Calculated properties

* Ti on W's site in free-standing monolayer 2H-WTe2: dielectric-dependent range-separated hybrid r2SCAN (remark: such values missed their lab check) E(-1/-2) - E_VBM 1.51 eV, E_CBM - E(-1/-2) 0.39 eV, charge-state transition energy E(-1/-2) on the absolute vacuum scale -3.69 eV
* sinoite (disilicon dinitride oxide), P-B pair (P_Si–B_Si), global-minimum configuration found for each charge state: HSE06 (remark: the pair may not be bound; not checked against measurements) E(0/-2) - E_VBM 5.25 eV, pressure coefficient of the energy separation from the VBM up to the (0/-2) level 24 meV/GPa, d[E_C − ε(0/-2)]/dP 34 meV/GPa
* monoclinic zirconia, Y-Mg pair (Y_Zr–Mg_Zr), global-minimum configuration found for each charge state: r²SCAN (remark: the pair may not be bound; its two charges lie on unlike sites or axes; not checked against measurements) E(-1/-3) - E_VBM 0.79 eV, pressure coefficient of the energy separation from the VBM up to the (-1/-3) level 7 meV/GPa, d[E_C − ε(-1/-3)]/dP -7 meV/GPa
* Pb2ZrTiO6 (R3m), Al on Ti's site: DD-RSH-CAM (remark: this method missed its lab check) E(+1/-1) - E_VBM 0.64 eV